Crystal; Symmetry; Functional; Remark; Result
Co3Ni4ZnGa4; P3m1; DFT-r2SCAN; the magnetic order is undecided; "largest site-resolved magnetic moment 2.15 μ_B; μ0M 0.43 T; absolute DOS spin polarization at EF 30 %; energy by which FM order is favored over the best competing order 1 meV per magnetic atom"
Y5Ge4Se14; P1; r²SCAN+rVV10; -; "largest site-resolved magnetic moment 0.17 μ_B; μ0M 0.00 T; energy by which FM order is favored over the best competing order -2 meV per magnetic atom"
Ni3Rh2O6; C2/m; r²SCAN+U; -; "largest site-resolved magnetic moment 1.65 μ_B; μ0M 0.00 T; energy by which FM order is favored over the best competing order -10 meV per magnetic atom"
Li15FeO7N; Cm; DFT-r2SCAN; -; "largest site-resolved magnetic moment 2.95 μ_B; μ0M 0.00 T; energy by which FM order is favored over the best competing order -10 meV per magnetic atom"